a fit to the RPA's screening (on r2SCAN's bands) run on Y3Cu3Sb4 (yttrium copper antimonide) (I-43d, No. 220) finished: inverse screening length μ = 1.31 Å⁻¹
a fit to the RPA's screening (on r2SCAN's bands) run on ordered Mg0.125Cd0.875Te (F-43m, No. 216) finished: inverse screening length μ = 1.12 Å⁻¹
a fit to the RPA's screening (on r2SCAN's bands) run on LiAgGa2Te4 (lithium silver gallium telluride) (I-4, No. 82) finished: inverse screening length μ = 1.14 Å⁻¹
a fit to the RPA's screening (on r2SCAN's bands) run on YP3O9 (Cc, No. 9) finished: inverse screening length μ = 1.35 Å⁻¹
a fit to the RPA's screening (on r2SCAN's bands) run on BaTi2O5 (barium titanium oxide) (C2, No. 5) finished: inverse screening length μ = 1.41 Å⁻¹
a fit to the RPA's screening (on r2SCAN's bands) run on CsSrI3 (cesium strontium iodide) (Cmcm, No. 63) finished: inverse screening length μ = 1.14 Å⁻¹
a fit to the RPA's screening (on r2SCAN's bands) run on AgMgGaTe3 (silver magnesium gallium telluride) (Cc, No. 9) finished: inverse screening length μ = 1.13 Å⁻¹
a fit to the RPA's screening (on r2SCAN's bands) run on ordered Mg0.5Zn0.5Se (Pmn21, No. 31) finished: inverse screening length μ = 1.18 Å⁻¹
a fit to the RPA's screening (on r2SCAN's bands) run on CuPt-ordered InGaP2 (R3m) finished: inverse screening length μ = 1.22 Å⁻¹
a fit to the RPA's screening (on r2SCAN's bands) run on orthorhombic perovskite CdHfO3 finished: inverse screening length μ = 1.45 Å⁻¹
a fit to the RPA's screening (on r2SCAN's bands) run on CdC5N4H5Cl3 (P21/c, No. 14) finished: inverse screening length μ = 1.30 Å⁻¹
a fit to the RPA's screening (on r2SCAN's bands) run on ordered Mg0.875Cd0.0625Zn0.0625O (P4/mmm, No. 123) finished: inverse screening length μ = 1.45 Å⁻¹
a fit to the RPA's screening (on r2SCAN's bands) run on In3Al8BP12 (P1, No. 1) finished: inverse screening length μ = 1.22 Å⁻¹
a fit to the RPA's screening (on r2SCAN's bands) run on LaTaO4 (Cmc21) finished: inverse screening length μ = 1.40 Å⁻¹
a fit to the RPA's screening (on r2SCAN's bands) run on Ge2SiO6 (Ibam, No. 72) finished: inverse screening length μ = 1.32 Å⁻¹
a fit to the RPA's screening (on r2SCAN's bands) run on SiAs4Se8 (F-43m, No. 216) finished: inverse screening length μ = 1.19 Å⁻¹
a fit to the RPA's screening (on r2SCAN's bands) run on AgPtAsS2 (Cmc21) finished: inverse screening length μ = 1.31 Å⁻¹
a fit to the RPA's screening (on r2SCAN's bands) run on InF3 (C2/m) finished: inverse screening length μ = 1.40 Å⁻¹
a fit to the RPA's screening (on r2SCAN's bands) run on Ga5As3Te3 (Cm, No. 8) finished: inverse screening length μ = 1.18 Å⁻¹
a fit to the RPA's screening (on r2SCAN's bands) run on KTl(CN)4 (I41/a, No. 88) finished: inverse screening length μ = 1.27 Å⁻¹
a fit to the RPA's screening (on r2SCAN's bands) run on Al2HfO5 (aluminum hafnium oxide) (Cmcm, No. 63) finished: inverse screening length μ = 1.42 Å⁻¹
a fit to the RPA's screening (on r2SCAN's bands) run on GeI4 (P21/c, No. 14) finished: inverse screening length μ = 1.13 Å⁻¹
a fit to the RPA's screening (on r2SCAN's bands) run on Ca2Ga2S5 (calcium gallium sulfide) (P-3m1, No. 164) finished: inverse screening length μ = 1.26 Å⁻¹
a fit to the RPA's screening (on r2SCAN's bands) run on ordered Hg0.25Zn0.75O (Pmn21, No. 31) finished: inverse screening length μ = 1.29 Å⁻¹